Q: What does DFT-r2SCAN give for Dy3Ni4Si4 (Immm)?
A: The bulk modulus is 130 GPa.

Task: estimate the RPBE result for the (10-10) face of CaCu5-type SrPt5.
Answer: adsorption energy of atomic nitrogen at the GGA-RPBE level 0.82 eV

Experimentally, V2GaC (P63/mmc) has a density of 6.39 g/cm³ (theoretical density from lattice parameters).
Q: What does DFT-r2SCAN give for MAX-phase V2GaC?
A: The ρ is 6.47 g/cm³, the E_hull (compound itself excluded from the hull) is -62 meV per atom, the atomization energy per atom is 5.52 eV atom⁻¹ and the electronic DOS g(E_F) is 0.58 per eV per atom.

Task: estimate the PBE0 result for Y8TcSi7O28 (P1).
Answer: V/N 13.1 Å^3/atom

Task: estimate the a search for surface states (r2SCAN) result for diopside (CaMgSi2O6) (C2/c) (remark: may differ on a face or cut of like energy).
Answer: semilocal-DFT surface bandgap 5.15 eV

Q: What does DFT-r2SCAN give for Y2PtZn (P21/m)?
A: The modulus of rigidity is 24 GPa and the Young's modulus is 65 GPa.

Task: estimate the DFT-r2SCAN result for Sc6GeSe5 (C2/m).
Answer: V/N 20.6 Å^3/atom

Q: What does DFT-r2SCAN give for SrIn2P2 (P63/mmc)?
A: The ρ is 4.77 g/cm³, the E_hull (compound itself excluded from the hull) is -72 meV per atom and the atomization energy per atom is 3.46 eV atom⁻¹.

Q: What does DFT-HSE06 give for delafossite CuInO2 (R-3m)?
A: The calculated bandgap energy is 1.69 eV.

Q: What does DFT-r2SCAN give for the (10-10) face of ordered AgIn0.5Al0.5O2 (P-3m1)?
A: The γ_surf is 0.58 J/m2.

In experiments on InAs (F-43m), the surface energy is 0.43 J/m² (single crystal, (110) face, indentation).
Q: What does r2SCAN+rVV10 give for the (311) face of zinc blende InAs?
A: The γ_surf is 0.85 J/m2.

Task: estimate the DFT-r2SCAN result for MnNi6Zn (Fm-3m).
Answer: maximum local magnetic moment 3.42 μ_B, saturation magnetisation μ_0M_s 0.85 T, absolute DOS spin polarization at E_F 31 % and energy of the lowest non-ferromagnetic order relative to the ferromagnetic state 57 meV per magnetic atom

Task: estimate the DFT-r2SCAN result for InGa2As3 (Cc).
Answer: ρ 5.41 g/cm³, E_hull (compound itself excluded from the hull) 12 meV per atom and atomization energy per atom 3.20 eV atom⁻¹

Task: estimate the DFT-r2SCAN result for a B interstitial defect (B_i) in CrB-type YSi (Cmcm).
Answer: binding energy of a single interstitial B atom -1.59 eV, lattice volume expansion due to a single boron interstitial 8.9 Å^3 and Δμ_tot of the cell upon incorporation of a single B atom 0.00 μ_B

Q: What does r2SCAN+rVV10 give for Sr2ZnGe2O7 (P-421m)?
A: The ρ is 4.73 g/cm³, the E_hull (compound itself excluded from the hull) is -17 meV per atom and the atomization energy per atom is 5.24 eV atom⁻¹.

Q: What does DD-r2SCANH with spin-orbit coupling give for Bi2WO6 (C2/m)?
A: The calculated bandgap energy is 3.42 eV.

Q: What does DFT-r2SCAN give for PaTc2Al (Fm-3m)?
A: The bulk modulus is 192 GPa.

Task: estimate the r2SCAN+rVV10 result for the (0001) surface of Sr2(CN2)F2 (P-3m1).
Answer: γ_surf 0.53 J/m2

Q: What does DFT-r2SCAN give for Ba7VW8O32 (P1)?
A: The enthalpy of formation is -2.78 eV atom⁻¹.

Q: What does DFT-r2SCAN give for the (001) surface of SrZnGe2 (Cmcm)?
A: The workfunction is 3.61 eV.

Q: What does r2SCANh give for Cu9Al27As17PSe18 (Pmm2)?
A: The calculated band gap in the presence of spin-orbit coupling is 1.95 eV, the ρ is 4.20 g/cm³ and the E_hull (compound itself excluded from the hull) is 11 meV per atom.

Task: estimate the DFT-r2SCAN result for CaCdO2 (R-3m).
Answer: V/N 13.3 Å^3/atom

Q: What does DFT-r2SCAN give for a neutral Fe vacancy defect (Vac_Fe) in Fe3Ni2 (P4/mmm) (Fe-rich)?
A: The E_f is 1.87 eV.

Q: What does r2SCAN+rVV10 give for Hf3N2 (P63mc)?
A: The V/N is 13.8 Å^3/atom.